1. BaMgCu2 in R3m: r2SCAN resistivity from phonons at 300 K (in the basal plane) 22.06 μΩ cm, resistivity from phonons at 300 K (along c) 52.31 μΩ cm, electron-phonon coupling constant λ 0.451, electrons' mean free path at 300 K 6.800 nm
2. Ra<sub>4</sub>SO<sub>3</sub> in C2/m: PET-MAD-S 1.6+D3(BJ) (machine-learned potential) shear modulus (Hill average) 17.65 GPa, Young's modulus (Hill average) 46.98 GPa, highest zone-centre vibration of the computed cell 395.8 cm⁻¹, energy of mixing from RaO and RaS in the P63/mmc structure 58.09 meV/atom, Poisson's ratio (Hill average) 0.331, longitudinal speed of sound in a polycrystal 3.058 km/s
3. La<sub>3</sub>GeTe<sub>2</sub> in P-3m1: AM05 volume 31.9 Å³/atom
4. AgLiHgSiS<sub>4</sub> in I-4: SevenNet-l3i5 (machine-learned potential) shear modulus (Hill average) 15.63 GPa, Young's modulus (Hill average) 41.88 GPa, elastic constant C11 60.79 GPa, elastic constant C12 40.73 GPa, elastic constant C13 34.29 GPa, elastic constant C33 54.78 GPa